Q: What does RPBE give for open-framework Si (Si24) in Cmcm?
A: The energy difference ΔE with respect to the Ia-3 phase is -92.53 meV atom⁻¹.